We ran r2SCAN on F6HgIr (#148) and found that its magnetic moment is 0.00 μ_B/atom. We ran r2SCAN on Be2Hf (#194) (spin-unpolarized) and found that its atomic volume is 12.7 Å3/atom. We ran r2SCAN+U on FeO3Ti (#9) and found that its magnetic moment is 0.00 μ_B/atom. We ran r2SCAN+rVV10 on Ba2CeN6Ta2 (#139) and found that its E_f is -1.55 eV atom⁻¹. We ran HSE06 on BaFeO3 (#63) and found that its HSE06 band gap is 2.15 eV. We ran HSE06 on Sr2OTe (P4/nmm) and found that its atomic volume is 27.2 Å3/atom. When Mn2N2OSi (#36) is calculated with r2SCAN+rVV10, the calculated minimum direct band gap is 2.12 eV. We ran r2SCAN on Na2ZnSnS4 (I-4) and found that its calculated minimum direct band gap is 2.54 eV. As measured, it has a band gap of 3.1 eV (tetragonal).